r2SCAN meta-GGA run on monoclinic SnPb3O8 (Pm, no. 6) finished: density = 9.324 g/cm³, mean distance to the nearest neighbour = 2.171 Å, lattice constant a = 5.569 Å, lattice constant b = 3.461 Å, lattice constant c = 8.024 Å, β of the conventional cell = 90.73 °
r2SCAN meta-GGA run on tetragonal Mg3PtPd2 (P4/mmm, no. 123) finished: density = 8.539 g/cm³, mean distance to the nearest neighbour = 2.726 Å, lattice constant a = 3.033 Å, lattice constant c = 10.17 Å, mean distance from the Pd site to its 14 nearest neighbours = 2.915 Å
r2SCAN meta-GGA run on hexagonal PtPd3 (P-6m2, no. 187) finished: density = 14.16 g/cm³, mean distance to the nearest neighbour = 2.739 Å, lattice constant a = 2.739 Å, lattice constant c = 9.283 Å, mean distance from the Pd site to its 12 nearest neighbours = 2.772 Å
r2SCAN meta-GGA run on cubic ScIr2Pb (Fm-3m, no. 225) finished: density = 15.08 g/cm³, mean distance to the nearest neighbour = 2.834 Å, lattice constant a = 6.545 Å, mean distance from the Ir site to its 8 nearest neighbours = 2.834 Å
r2SCAN meta-GGA run on Ca2ZnNAs (P21/m) finished: density = 3.981 g/cm³, mean distance to the nearest neighbour = 2.203 Å, lattice constant a = 6.675 Å, lattice constant b = 3.843 Å, lattice constant c = 7.995 Å, β of the conventional cell = 107.5 °
r2SCAN meta-GGA run on SrBiAsO6 (P312) finished: density = 6.060 g/cm³, mean distance to the nearest neighbour = 1.957 Å, lattice constant a = 5.243 Å, lattice constant c = 5.381 Å, mean distance from Bi to its 6 nearest neighbours = 2.101 Å, mean distance from As to its 6 nearest neighbours = 1.852 Å
r2SCAN meta-GGA run on orthorhombic CdBe2STe2 (C222, no. 21) finished: density = 5.391 g/cm³, mean distance to the nearest neighbour = 2.465 Å, lattice constant a = 3.926 Å, lattice constant b = 7.004 Å, lattice constant c = 9.357 Å, mean distance from the Be site to its 4 nearest neighbours = 2.407 Å
r2SCAN meta-GGA run on PdCuGa2 (P4/mmm) finished: density = 9.196 g/cm³, mean distance to the nearest neighbour = 2.642 Å, lattice constant a = 4.075 Å, lattice constant c = 3.365 Å, mean distance from the Ga site to its 8 nearest neighbours = 2.642 Å
DFT (PBEsol) run on hexagonal Ca2Zn2GeSn (P-6m2, no. 187) finished: density = 5.004 g/cm³, mean distance to the nearest neighbour = 2.767 Å, lattice constant a = 4.431 Å, lattice constant c = 7.851 Å, mean distance from the Ca site to its 12 nearest neighbours = 3.225 Å
r2SCAN meta-GGA run on tetragonal Ta3Ga (P4/mmm, no. 123) finished: density = 14.87 g/cm³, mean distance to the nearest neighbour = 2.807 Å, lattice constant a = 3.377 Å, lattice constant c = 5.996 Å, mean distance from the Ga site to its 14 nearest neighbours = 2.989 Å
r2SCAN meta-GGA run on tetragonal Hf2RhAu (P4/mmm, no. 123) finished: density = 14.91 g/cm³, mean distance to the nearest neighbour = 2.849 Å, lattice constant a = 3.207 Å, lattice constant c = 7.114 Å, mean distance from the Au site to its 14 nearest neighbours = 3.111 Å
HSE06 hybrid DFT run on rhombohedral Pb3ZnSe2Te2 (R-3m, no. 166) finished: density = 7.889 g/cm³, mean distance to the nearest neighbour = 3.033 Å, lattice constant a = 4.325 Å, lattice constant c = 42.88 Å, mean distance from the Zn site to its 6 nearest neighbours = 2.830 Å
r2SCAN meta-GGA run on orthorhombic Ti2RuAl (Immm, no. 71) finished: density = 6.107 g/cm³, mean distance to the nearest neighbour = 2.563 Å, lattice constant a = 3.183 Å, lattice constant b = 4.431 Å, lattice constant c = 8.628 Å, mean distance from the Ti site to its 14 nearest neighbours = 2.896 Å
r2SCAN meta-GGA run on orthorhombic MgPb2Sn2Te5 (Imm2, no. 44) finished: density = 6.755 g/cm³, mean distance to the nearest neighbour = 3.117 Å, lattice constant a = 4.484 Å, lattice constant b = 6.401 Å, lattice constant c = 22.51 Å, mean distance from the Te site to its 6 nearest neighbours = 3.187 Å
r2SCAN+D3(BJ) run on YGaSe3 (P3m1) finished: density = 4.960 g/cm³, mean distance to the nearest neighbour = 2.538 Å, lattice constant a = 4.006 Å, lattice constant c = 9.528 Å, mean distance from the Ga site to its 4 nearest neighbours = 2.472 Å
r2SCAN meta-GGA run on orthorhombic BaPtTlSn2 (Imm2, no. 44) finished: density = 9.235 g/cm³, mean distance to the nearest neighbour = 2.870 Å, lattice constant a = 4.870 Å, lattice constant b = 5.076 Å, lattice constant c = 11.26 Å, mean distance from the Tl site to its 2 nearest neighbours = 2.778 Å